gas-phase dissociative ionization e⁻ + SiCl2(SMe2) → SiCl(SMe2)⁺ + Cl + 2 e⁻ by CCSD(T)//ωB97X-D3(BJ) (remark: not checked against measurements) => thermochemical threshold E_th(0 K) 10.43 eV